Compound, Symmetry, System, Functional, Result
Sc5In3, "Cmmm, #65", -, GGA-PBEsol, electronic DOS in a window of about ±0.2 eV centered on the Fermi energy 1.339 states/eV per atom; relative energy E_rel (reference: P4/mmm structure) -1.10 meV per atom
ZrMo2Se4Te2, "Cm, #8", (010)-plane biaxial strain: +1.5%, r2SCAN+rVV10, "electronic DOS in a window of about ±0.2 eV centered on the Fermi energy 0.428 states/eV per atom; strain-induced change in total energy 2.188 meV per atom; average in-plane normal stress (+ tensile, − compressive) 1.104 GPa"